Simulation summary

Formula & Symmetry & Case & Functional & Remark & Result \\
\hline
near-interface Ga dangling bond with three N back-bonds at Al$_{2}$SiO$_{5}$/GaN(0001) & - & 0.9 Å into the GaN from interface 1, the Ga face, (0001), of GaN against Al2SiO5, total charge 0, reaction: among the atoms of Ga• + H2, a step that breaks H-H and forms Ga-H & RPBE & one path at one site in one model; not checked against measurements & relative energy of the initial state (zero: separated neutral dangling bond and H$_{2}$ gas molecule) 1.46 eV \\
(0001) surface of 4H-SiC with every top-layer Si atom terminated by a single OH & - & intact adsorbed Zr(NMe2)4, adsorbate coverage of 1.02 per nm² & r2SCAN on r2SCAN+rVV10 geometries & an idealized termination; at best metastable, as a reacted form is lower & vacuum-level shift upon adsorption (vs. the adsorbate-free surface) -0.46 eV \\
InP & F-43m & ordered alloy with C substituting for 1 of 8 In atoms, charge-neutral In$_{7}$CP$_{8}$ cell with R3m symmetry, under [111] uniaxial tensile stress, remaining stresses zero & r2SCAN & the cell distorts with no load, and only one orientation of that was followed & deformation energy ΔE at 1% strain in tension 0.6 meV/atom; deformation energy ΔE at 2.5% strain in tension 3.9 meV/atom; deformation energy ΔE at 5% strain in tension 15.9 meV/atom; deformation energy ΔE at 7.5% strain in tension 35.3 meV/atom; deformation energy ΔE at 10% strain in tension 61.1 meV/atom; deformation energy ΔE at 12.5% strain in tension 92.2 meV/atom \\
the aqueous cleavage of the Si-N bond of Si(OH)F2-NHSiH3 (a cluster model of silicon nitride) by HO2⁻ (keeping its O-O bond) & - & 3 further explicit waters, etchant at 1 mol/L, associative path & ωB97M-V/C-PCM//B3LYP-D4 & this method missed its lab check & Gibbs energy change ΔG for forming the prereaction complex from the separated reactants at 25 °C -32.9 kJ/mol; first transition-state free energy referenced to the reactants at infinite separation (silicon–oxygen bond formation, 25 °C) 11.3 kJ/mol; G$_{rel}$ of the 1st intermediate (adduct, T = 25 °C, referenced to separated reactants) -37.0 kJ/mol; Gibbs free energy of the second intermediate (adduct) relative to the separated reactants at 25 °C 3.2 kJ/mol; free energy of the third activated complex (H transfer) relative to the sum of the individual reactant free energies at 25 °C 6.2 kJ/mol; Gibbs energy of the third reaction intermediate (adduct) minus the summed Gibbs energies of the individual reactants at 25 °C 6.0 kJ/mol \\
pristine rhodium (111) substrate & - & C atom (bonded to H and 2 C, and to Rh of the surface; one of 4 alike) of intact adsorbed CpH, adsorbate coverage of 1.01 per nm² & PBEsol ΔSCF on r2SCAN+rVV10 geometries & not checked against measurements & core-level C 1s binding-energy shift (relative to C bonded to H and 2 C in gaseous CpH, a mean over 4 such atoms, after adding the adsorbate-free surface's work function) -1.14 eV \\
YAl$_{3}$N$_{4}$ & Cm & Ag-on-Al substitution, alloy with ordered site occupancy, 2a crystallographic site with 4 adjacent nitrogen atoms, 1.96 Å away on average & r2SCAN & - & Ag–N nearest-neighbour bond length for charge +4 2.13 angstrom; Ag dopant offset from the lattice site at q = +4 0.70 angstrom; Ag–N nearest-neighbour bond length for charge +3 2.20 angstrom; Ag dopant offset from the lattice site at q = +3 0.87 angstrom; Ag–N nearest-neighbour bond length for charge 0 2.27 angstrom; Ag dopant offset from the lattice site at q = 0 0.14 angstrom \\
wurtzite AlN & - & Hf–H complex ($\mathrm{Hf_{Al}}$–$\mathrm{H_{i}}$), charge 0, Cs symmetry, local vibrational mode: the 3rd highest of 3 & HSE06 at r2SCAN's lattice & - & harmonic wavenumber ν̃ 1281 cm-1 \\
Ag on the Si site at the (112)[1-10] symmetric tilt grain boundary in C11b MoSi$_{2}$ & - & 1 solute atom per 0.82 nm² & RPBE & not checked against measurements & Rice-Wang strengthening energy per solute atom (positive = strengthening, negative = embrittling), solute in its most stable site on either fracture surface -1.38 eV \\